* Pd6As2Se11 in P1, No. 1: HSE06 hybrid DFT computed band gap 1.59 eV
* Ra2SiS4 in Pnma: r2SCANh computed direct band gap 4.31 eV, density 5.18 g/cm3, E_compound − E_competing phases -61 meV atom⁻¹
* RbTaReO6 in Cm, No. 8: r2SCAN+rVV10 atomic volume 15.2 A^3/atom
* KTeF7 in Cmcm: HSE06 hybrid DFT computed direct band gap 5.52 eV
* GdMgPd in P-62m, No. 189: GGA-PBE shear modulus μ 20.4 GPa, Young's modulus E 55 GPa
* NaCo2GaSe4 in I-42m, No. 121: r2SCAN meta-GGA atomic volume 23.8 A^3/atom
* Zr2NbAl in P42/mmc, No. 131: r2SCAN meta-GGA net spin moment 0.12 μ_B/atom
* Ca5As2Te in I4/mcm, No. 140: GGA-PBE density 3.44 g/cm3, E_compound − E_competing phases 34 meV atom⁻¹, cohesive energy (E_coh) 3.36 eV/atom, DOS at the Fermi level 0.21 per eV per atom
* AgAs2O6 in C2/c, No. 15: r2SCAN meta-GGA maximum atomic magnetic moment μ_max 0.48 μ_B, net magnetization 0.00 T, FM stabilisation energy against the most favourable competing order -30 meV per magnetic atom
* Ruddlesden-Popper barium orthoplumbate in I4/mmm, No. 139: r2SCAN meta-GGA density 7.29 g/cm3, E_compound − E_competing phases -29 meV atom⁻¹, cohesive energy (E_coh) 4.82 eV/atom [measured: density = 7.34 g/cm³ (tetragonal)]
* Ni2PtO4 in Cmmm, No. 65, double counting: following, kelvin: 600: PBEsol+DMFT at 600 K percentage of magnetic-ion-derived states at the poorer edge of the DMFT gap Eg, reported as 0 if Eg is zero or set by a wide band 0.0 %
* NiBeSi in Pnma, no spin: r2SCAN meta-GGA bulk modulus 181 GPa